Computed values

Calculations on Cu substituting for Co in V2CrCo in P4/mmm (1 in 8) with PBEsol yield a D(E) averaged from about 0.4 eV below to about 0.4 eV above EF of 1.016 states/eV per atom, a DOS spin polarization near EF of 13.15 %, a total spin magnetic moment of the cell of 4.748 Bohr magnetons and a largest on-site spin moment of 0.831 Bohr magnetons.

With N12-SX, we obtain for Sc3HfC2Sb2 in P3m1, No. 156 a D(E) averaged from about 0.4 eV below to about 0.4 eV above EF of 0.353 states/eV per atom.

With LAK, we obtain for Ru substituting for Pt in A15 Nb3Pt in Pm-3n (12.5% Ru) a D(E) averaged from about 0.4 eV below to about 0.4 eV above EF of 0.934 states/eV per atom.

With optB88-vdW, we obtain for a neutral vacancy on the Pd sublattice (4-fold site) in MgLa2Pd3As4 in P-4m2, No. 115 (supercell of 40 atoms) a D(E) averaged from about 0.4 eV below to about 0.4 eV above EF of 0.346 states/eV per atom.

Calculations on Pd2Ge3 in Pnma, No. 62 with vdW-DF2 yield a D(E) averaged from about 0.4 eV below to about 0.4 eV above EF of 0.271 states/eV per atom.

Calculations on a Zr dopant on a Ti site in TiW7 in Im-3m, No. 229 (on 1 of 4 sublattice sites) with r2SCAN yield a D(E) averaged from about 0.4 eV below to about 0.4 eV above EF of 0.426 states/eV per atom.

With BEEF-vdW, we obtain for Hf6PdIn2 in P-62m, No. 189 a D(E) averaged from about 0.4 eV below to about 0.4 eV above EF of 0.963 states/eV per atom.

Calculations on an Au dopant on a Pt site in MgCu2-type YbPt2 (on 1 of 16 sublattice sites) with HSEsol (remark: doubtful) yield a D(E) averaged from about 0.4 eV below to about 0.4 eV above EF of 0.550 states/eV per atom.